compound  space group  functional  remark  undoped conductivity over relaxation time (300 K) [×10¹⁸ per Ω m s]  undoped conductivity over relaxation time (600 K) [×10¹⁸ per Ω m s]  undoped conductivity over relaxation time (900 K) [×10¹⁸ per Ω m s]
gold gallium telluride AuGa5Te8  No. 5  r2SCAN + spin-orbit coupling  The undoped crystal's own electrons and holes change the coefficient by 10 μV/K or more up to 10¹⁸ per cm³ at 300 K, up to 10¹⁹ at 600 K and up to 10²⁰ at 900 K, and the second set's often at heavier doping and lower temperature too. Those values, of which some even have their sign reversed, hang on the gap, and on giving electrons and holes the same relaxation time. r2SCAN usually makes a gap too narrow. HSE06 gives these bands a gap of 0.44 eV  0.082  0.80  2.4